Computed values

We ran r2SCAN on trigonal CdZn₂O₃ in P3m1, trigonal ((101̄0) plane strained biaxially by +2.25%) (remark: doubtful: the gap is so narrow that the bands may be crossed or inverted) and found that its theoretical band gap is 0.1 eV. When trigonal HfPt₂S₂Se₄ in P3m1, trigonal ((0001) plane strained biaxially by -1.6%) is calculated with HSE06+D3, the theoretical band gap is 0.9 eV.